Computed values

formula	case	theory	remark	net s spin on the atom (in its PAW sphere) [electrons]	net p spin on the atom (in its PAW sphere) [electrons]	net d spin on the atom (in its PAW sphere) [electrons]
amorphous InGaZnO4 (cooled at 270 K/ps)	In atom (neighbours O at 2.11, 2.13, 2.16, 2.17, 2.30 and 2.35 Å; nearest metal Zn at 3.06 Å; 4.73 Å from the defect) at an O vacancy holding one H (charge 0; as H on metal; the missing O was bonded to 2 In and 1 Ga; nearest metals Ga at 1.7 Å, In at 2.3 Å, In at 3.3 Å, Ga at 3.5 Å and Zn at 3.7 Å)	DFT (r2SCAN)	a learned potential made the glass; this form is never the stable one in HSE06	0.002	0.001	0.001